Calculated properties

Q: What does DFT-PBE give for Pb2Ge5Si5 [P3m1] (ε_biax = -1.6% in the (0001) plane)?
A: The density of states within about 0.4 eV of the Fermi energy is 0.128 states/eV per atom.

Task: estimate the DFT (LDA) result for Mo3SnS8 [Pmm2].
Answer: density of states within about 0.4 eV of the Fermi energy 0.225 states/eV per atom

Q: What does DFT-PBE give for FeCoSn2 [P6/mmm] (ε_biax = +1.2% in the (0001) plane)?
A: The density of states within about 0.4 eV of the Fermi energy is 0.856 states/eV per atom, the spin polarisation of the electronic states near the Fermi level is -11.25 %, the largest local magnetic moment (spin contribution) is 2.033 Bohr magnetons, the E_strained − E_unstrained is 3.965 meV atom⁻¹ and the mean in-plane normal stress in the tension-positive convention is 2.978 GPa.

Q: What does BLYP give for Si3C [P3m1] (under 1.5 GPa pressure)?
A: The density of states within about 0.4 eV of the Fermi energy is 0.231 states/eV per atom.

Q: What does revTPSS give for Pd4GeSi [Pmmn] (under 4 GPa pressure)?
A: The density of states within about 0.4 eV of the Fermi energy is 0.435 states/eV per atom.

Q: What does r2SCAN+SOC give for TaNbC2 [P-6] (-0.8% biaxial strain in the (0001) plane)?
A: The density of states within about 0.4 eV of the Fermi energy is 0.422 states/eV per atom.

Q: What does DFT-PBEsol give for Cs2AgSbBr6 [P4/mmm] (P4/mmm chemical order, 33% hetero-pairs)?
A: The density of states within about 0.4 eV of the Fermi energy is 0.114 states/eV per atom and the ΔE relative to the Fm-3m configuration is 41.36 meV atom⁻¹.

Q: What does DFT-PBEsol give for Ta2MoS8 [Cmmm]?
A: The density of states within about 0.4 eV of the Fermi energy is 0.531 states/eV per atom.

Task: estimate the r2SCAN+SOC result for PtCu5Al6 [Pmmm].
Answer: density of states within about 0.4 eV of the Fermi energy 0.213 states/eV per atom

Q: What does DFT-PBE give for Sr4Bi3 [I-43d] (under +2.4% shear between [110] and [001]) (remark: doubtful)?
A: The density of states within about 0.4 eV of the Fermi energy is 0.560 states/eV per atom.

Task: estimate the DFT (LDA) result for ZrNi6Si6 [P6/mmm] (+1.5% uniaxial strain along [0001], other dimensions held).
Answer: density of states within about 0.4 eV of the Fermi energy 0.586 states/eV per atom

Task: estimate the DFT-PBEsol result for EuVS4 [I41/amd] (remark: doubtful).
Answer: density of states within about 0.4 eV of the Fermi energy 0.828 states/eV per atom and spin polarisation of the electronic states near the Fermi level 88.59 %

Q: What does DFT-PBE give for Ta2MoCo9 [R3m] (ε_biax = +0.8% in the (0001) plane)?
A: The density of states within about 0.4 eV of the Fermi energy is 0.967 states/eV per atom.

Task: estimate the DFT (LDA) result for Sr2HfRuO6 [I4/m].
Answer: density of states within about 0.4 eV of the Fermi energy 0.349 states/eV per atom and spin polarisation of the electronic states near the Fermi level -41.52 %

Task: estimate the DFT-PBE result for CoIr [P4/mmm].
Answer: density of states within about 0.4 eV of the Fermi energy 1.390 states/eV per atom, spin polarisation of the electronic states near the Fermi level -7.04 % and largest local magnetic moment (spin contribution) 0.958 Bohr magnetons

Q: What does vdW-DF-cx give for HfPd4Te5Se5 [P3m1]?
A: The density of states within about 0.4 eV of the Fermi energy is 0.443 states/eV per atom.